Computed values

compound & space group & method & net magnetic moment μ [Bohr magnetons per atom] \\
\hline
tetragonal NaPdSi & P4/nmm & r2SCAN & 0.00 \\
cubic dirhodium phosphide (Rh₂P) & Fm3̄m & PBEsol & 0.00 \\
monoclinic KGeBrF₂ & P2₁/m & r2SCAN & 0.00 \\
YCu & Pm-3m & r2SCAN & 0.00 \\
vacancy-ordered double perovskite Cs2PdBr6 & Fm-3m & r2SCAN+rVV10 & 0.00 \\
trigonal Cu₂ZrBr₆ & P3̄ & r2SCAN+rVV10 & 0.00 \\
Mo2CuBe3 & R-3m & r2SCAN & 0.00 \\
Nb2FeC & P63/mmc & r2SCAN & 0.53 \\
tetragonal ordered Zr₁.₅Ti₀.₅Sb & P4̄m2 & r2SCAN & 0.00 \\
TaWTe4 & P-6m2 & rev-vdW-DF2 & 0.00 \\
tetragonal Zr₃Tl₄ & P4/mbm & r2SCAN & 0.00 \\
TlGe2I5 & I4/mcm & r2SCAN & 0.00 \\
orthorhombic LiSb₃O₄Cl₂ & Amm2 & r2SCAN+rVV10 & 0.00 \\
trigonal Lu₂Rh₃Cd & P3̄m1 & r2SCAN & 0.00 \\
orthorhombic Ba₂OI₂ & Ibam & r2SCAN & 0.00 \\
hexagonal ScZn₂ & P6₃/mmc & r2SCAN & 0.00 \\
LaPtAlSi & Cmcm & r2SCAN+rVV10 & 0.00 \\
rhombohedral LiAl₂SbO₆ & R3 & HSE06 & 0.00 \\
MgMoB4 & P6/mmm & r2SCAN & 0.00 \\
Pt3CdGa2 & P4/mmm & r2SCAN & 0.00 \\
hexagonal CaNi₅ & P6/mmm & r2SCAN & 0.43 \\
tetragonal Na₃AuTe & P4/nmm & r2SCAN+rVV10 & 0.00 \\
monoclinic CeCl₂F₆ & Cm & r2SCAN+rVV10 & 0.00 \\
cubic Li₃Si & Fm3̄m & r2SCAN & 0.00 \\